- hexagonal Pd<sub>2</sub>Ge in P-62m, +5.4% shear deformation between [0001] and [11-20]: r²SCAN mean distance to the nearest neighbour 2.520 Å, shortest distance from Pd to its first shell of neighbours 2.448 Å, longest distance from Pd to its first shell of neighbours 2.981 Å
- YSbOS<sub>2</sub> in P4/nmm, same cell size and shape as BiSbOS<sub>2</sub>: r2SCAN+D3(BJ) mean distance to the nearest neighbour 2.410 Å, mean distance from the Y site to its 4 nearest neighbours 2.244 Å
- Zr<sub>3</sub>Pt<sub>2</sub>LiZn<sub>3</sub> in P-62m, same cell size and shape as Zr<sub>3</sub>Pt<sub>2</sub>PdZn<sub>3</sub>: r²SCAN mean distance to the nearest neighbour 2.648 Å, mean distance from the Li site to its 9 nearest neighbours 2.670 Å
- ordered In<sub>0.25</sub>Al<sub>0.75</sub>P<sub>0.75</sub>Sb<sub>0.25</sub> in P3m1, same cell size and shape as GaAl<sub>3</sub>P<sub>3</sub>Sb: r²SCAN mean distance to the nearest neighbour 2.392 Å, mean distance from the In site to its 4 nearest neighbours 2.486 Å